Computed values

CaCo2O4 (space group P21/m), partner: Pd(001) by r²SCAN+rVV10 -> DFT (r2SCAN+rVV10) work of adhesion to the palladium (001) surface 1.70 J/m^2, wetting ratio with the palladium (001) surface calculated using r2SCAN with the rVV10 van der Waals correction 0.41, γ_int with Pd(001) (r²SCAN+rVV10) 1.98 J/m^2